First-principles data

| Crystal | Space group | Method | Result |
|---|---|---|---|
| (120) Zr<sub>2</sub>Ga<sub>3</sub> surface | Fdd2, #43 | r²SCAN+rVV10 | electron work function 4.4 eV |
| Y2RuAg | P4/mmm | r²SCAN | bulk modulus B<sub>0</sub> 86 GPa |